According to a mean-field microkinetic model on rev-vdW-DF2 (worse than guessing on published processes), thermal ALD of Ru on Ru(0001) using Ru(acac)2(CO)2 and O2 (doses: 10 Pa for 2 s then 100 Pa for 10 s, with 5 s purges, acac: acetylacetonate) (remark: this model missed its lab check; the model has no sink for the precursor's carbon, so any that stays limits growth; rests on which adsorbates are assumed to crowd each other; the precursor may go on decomposing, so the real window may end far lower; the film may be impure) has a T_low of the atomic layer deposition window, scanned from 50 to 400 °C of 100 °C.